First-principles data

bond scission of adsorbed SiHCl₃ that gives SiHCl₂* and Cl* on rhodium (111) by harmonic transition-state theory on optB88-vdW//rev-vdW-DF2 (remark: the same calculation in rev-vdW-DF2 missed its lab check on barriers; it probably has a faster way to split) => log10(k_f/s⁻¹) at 200 °C 8.1, log10(k_f/s⁻¹) at 300 °C 8.8, log10(k_f/s⁻¹) at 400 °C 9.3, lg(k_rev/s⁻¹) at 300 °C, site-normalised, unit coverages -3.9, log10 γ at 300 °C, γ = reaction probability per gas-surface collision -1.7
reaction Ti(N(CH3)2)2Cl2* → Ti(CH3NCH2)(N(CH3)2)Cl2* + H* on Si-terminated C54-TiSi2(111) by harmonic transition-state theory on optB88-vdW//rev-vdW-DF2 (remark: the same calculation in rev-vdW-DF2 missed its lab check on barriers; the barrier may be too low, as DFT didn't follow the whole path) => log10(k_f/s⁻¹) at 200 °C 0.0, log10(k_f/s⁻¹) at 300 °C 2.3, log10(k_f/s⁻¹) at 400 °C 3.9, lg(k_rev/s⁻¹) at 300 °C, site-normalised, unit coverages 6.7, log10 γ at 300 °C, γ = reaction probability per gas-surface collision -3.8
SiH₂I(ads) → SiH₂(ads) + I(ads) on Si-terminated Mo₃Si(110) by harmonic transition-state theory on optB88-vdW//rev-vdW-DF2 (remark: the same calculation in rev-vdW-DF2 missed its lab check on barriers) => log10(k_f/s⁻¹) at 200 °C 10.7, log10(k_f/s⁻¹) at 300 °C 11.0, log10(k_f/s⁻¹) at 400 °C 11.3, lg(k_rev/s⁻¹) at 300 °C, site-normalised, unit coverages 8.3
the reaction Al(Cp)* → Al* + (Cp)* on Al-terminated Al3Ta(110) by harmonic transition-state theory on RPBE//rev-vdW-DF2 => log10(k_f/s⁻¹) at 200 °C 9.5, log10(k_f/s⁻¹) at 300 °C 10.1, log10(k_f/s⁻¹) at 400 °C 10.5, lg(k_rev/s⁻¹) at 300 °C, site-normalised, unit coverages 7.9, log10 γ at 300 °C, γ = reaction probability per gas-surface collision -1.6
(CH₃)₂NNH₂* dissociation into N(CH₃)₂* and NH₂* on Ir(111) by harmonic transition-state theory on optB88-vdW//rev-vdW-DF2 (remark: the same calculation in rev-vdW-DF2 missed its lab check on barriers) => log10(k_f/s⁻¹) at 200 °C 11.9, log10(k_f/s⁻¹) at 300 °C 12.1, log10(k_f/s⁻¹) at 400 °C 12.2, lg(k_rev/s⁻¹) at 300 °C, site-normalised, unit coverages 3.8, log10 γ at 300 °C, γ = reaction probability per gas-surface collision 0.0
Si₃H₈(ads) → SiH₃SiHSiH₃(ads) + H(ads) on Si-terminated TaSi₂(101̄2) by harmonic transition-state theory on RPBE//rev-vdW-DF2 (remark: the barrier may be too low, as DFT didn't follow the whole path; it probably has a faster way to split) => log10(k_f/s⁻¹) at 200 °C 10.9, log10(k_f/s⁻¹) at 300 °C 11.4, log10(k_f/s⁻¹) at 400 °C 11.8, log10 γ at 300 °C, γ = reaction probability per gas-surface collision -6.3
step H₂(ad) + Cl(ad) → HCl(ad) + H(ad) on the Ni termination of δ-Ni₂Si(100) in the b < a < c cell setting by harmonic transition-state theory on rev-vdW-DF2 (remark: this method missed its lab check on barriers; only an estimate, as no saddle converged) => log10 of the forward rate coefficient in s⁻¹ per surface site at 200 °C, for unit coverages of the reactants 2.2, log10 of the forward rate coefficient in s⁻¹ per surface site at 300 °C, for unit coverages of the reactants 4.1, log10 of the forward rate coefficient in s⁻¹ per surface site at 400 °C, for unit coverages of the reactants 5.4, lg(k_rev/s⁻¹) at 300 °C, site-normalised, unit coverages 12.6
the reaction SiCl2N(C(CH3)(NCH(CH3)2))(CH(CH3)2)* → iPr-amd* + SiCl2* on Si-terminated NiSi2(111), iPr-amd: N,N'-diisopropylacetamidinate by harmonic transition-state theory on optB88-vdW//rev-vdW-DF2 (remark: the same calculation in rev-vdW-DF2 missed its lab check on barriers) => log10(k_f/s⁻¹) at 200 °C 3.5, log10(k_f/s⁻¹) at 300 °C 5.1, log10(k_f/s⁻¹) at 400 °C 6.3, lg(k_rev/s⁻¹) at 300 °C, site-normalised, unit coverages 4.0
acac* → CH₃C(O)CHC(CH₂)O* + H* on the Ru(101̄1) surface, acac: acetylacetonate by harmonic transition-state theory on RPBE//rev-vdW-DF2 => log10(k_f/s⁻¹) at 200 °C 12.0, log10(k_f/s⁻¹) at 300 °C 12.2, log10(k_f/s⁻¹) at 400 °C 12.3, lg(k_rev/s⁻¹) at 300 °C, site-normalised, unit coverages 7.0
bimolecular surface reaction of MoO₂Cl₂ and BH₂ adsorbates to MoO₂Cl and BH₂Cl adsorbates on the (110) face of molybdenum by harmonic transition-state theory on optB88-vdW//rev-vdW-DF2 (remark: the same calculation in rev-vdW-DF2 missed its lab check on barriers; no saddle was found on the path) => log10 of the forward rate coefficient in s⁻¹ per surface site at 200 °C, for unit coverages of the reactants 1.3, log10 of the forward rate coefficient in s⁻¹ per surface site at 300 °C, for unit coverages of the reactants 3.4, log10 of the forward rate coefficient in s⁻¹ per surface site at 400 °C, for unit coverages of the reactants 4.8, lg(k_rev/s⁻¹) at 300 °C, site-normalised, unit coverages 8.6
CO_ad → C_ad + O_ad on the (111) surface of Pt by harmonic transition-state theory on rev-vdW-DF2 (remark: this method missed its lab check on barriers) => log10(k_f/s⁻¹) at 200 °C -25.0, log10(k_f/s⁻¹) at 300 °C -18.5, log10(k_f/s⁻¹) at 400 °C -13.9, lg(k_rev/s⁻¹) at 300 °C, site-normalised, unit coverages -2.5, log10 γ at 300 °C, γ = reaction probability per gas-surface collision -18.2
cyclo[CH₂CH₂CH₂CHCH]* → cyclo[CH₂CH₂CHCHCH]* + H* on Co/Si-terminated CoSi₂(110) by harmonic transition-state theory on r2SCAN+rVV10//rev-vdW-DF2 (remark: the same calculation in rev-vdW-DF2 missed its lab check on barriers) => log10(k_f/s⁻¹) at 200 °C 6.1, log10(k_f/s⁻¹) at 300 °C 7.3, log10(k_f/s⁻¹) at 400 °C 8.2, lg(k_rev/s⁻¹) at 300 °C, site-normalised, unit coverages 9.8, log10 γ at 300 °C, γ = reaction probability per gas-surface collision 0.0